DFT results

## P4/nmm ThOTe(001)/P-42m AgIn5Se8(001) interface
r2SCAN+rVV10 with HSE06 band edges results
valence offset (film less substrate): 0.495 eV
conduction offset (film less substrate): -0.144 eV

## Pca21 HfO2(100)/I41/a ZrGeO4(001) interface
r2SCAN+rVV10 with HSE06 band edges results
valence offset (film less substrate): 0.453 eV
conduction offset (film less substrate): 0.671 eV

## C2/c BiO2(100)/Pnma SrCaGe(001) interface
r2SCAN+rVV10 with HSE06 band edges results
valence offset (film less substrate): -2.10 eV
conduction offset (film less substrate): -0.650 eV

## P63/m Si3N4(0001) on R-3m Bi2Te3(0001)
r2SCAN+rVV10 with HSE06 band edges results
valence offset (film less substrate): 0.227 eV
conduction offset (film less substrate): 5.76 eV

## P-4m2 InGaSb2(100) [zincblende (110)]/I-42d ZnSiAs2(110) interface
r2SCAN+rVV10 with HSE06 band edges results
valence offset (film less substrate): 0.193 eV
conduction offset (film less substrate): -1.39 eV

## R-3m LiRhO2(10-14)/Fm-3m MgS(100) interface, coincidence cell 2
r2SCAN+rVV10 with HSE06 band edges results
valence offset (film less substrate): 0.245 eV
conduction offset (film less substrate): -0.207 eV

## I-42m Ag2ZnSnS4(001)/I4/mmm SrO2(001) interface
r2SCAN+rVV10 with HSE06 band edges results
valence offset (film less substrate): 0.776 eV
conduction offset (film less substrate): -2.60 eV

## Pnna BiTaO4(010)/P63/mmc MoSe2(0001) interface
r2SCAN+rVV10 with HSE06 band edges results
valence offset (film less substrate): -0.618 eV
conduction offset (film less substrate): 2.19 eV

## P-3m1 BaMg2Bi2(0001)/R-3c Ga2O3(0001) interface
r2SCAN+rVV10 with HSE06 band edges results
valence offset (film less substrate): 4.31 eV
conduction offset (film less substrate): 0.243 eV

## P63/mmc MoTe2(0001)/P63/mmc BN(0001) interface
r2SCAN+rVV10 with HSE06 band edges results
valence offset (film less substrate): 1.86 eV
conduction offset (film less substrate): -2.45 eV

## Fm-3m KH(100) on P63/mmc MoSe2(0001)
r2SCAN+rVV10 with HSE06 band edges results
valence offset (film less substrate): 0.152 eV
conduction offset (film less substrate): 3.26 eV

## R-3m KLaO2(0001)/P-3m1 MgBr2(0001) interface
r2SCAN+rVV10 with HSE06 band edges results
valence offset (film less substrate): 4.75 eV
conduction offset (film less substrate): 4.42 eV

## P212121 KAs(010) on Fd-3m Si(111), fit 3
r2SCAN+rVV10 with HSE06 band edges results
valence offset (film less substrate): 0.158 eV
conduction offset (film less substrate): 0.389 eV

## Pmn21 Cu2MgSiS4(010)/Pnma SrV2O6(100) interface
r2SCAN+rVV10 with HSE06 band edges results
valence offset (film less substrate): 2.93 eV
conduction offset (film less substrate): 1.83 eV

## P21/c Ba3P14(10-1) on P-4m2 Ga2AsP(112) [zincblende (110)], fit 3
r2SCAN+rVV10 with HSE06 band edges results
valence offset (film less substrate): -0.371 eV
conduction offset (film less substrate): 0.304 eV

## P63/mmc SrAgP(0001)/P-3m1 ZrSe2(0001) interface
r2SCAN+rVV10 with HSE06 band edges results
valence offset (film less substrate): 0.856 eV
conduction offset (film less substrate): 0.953 eV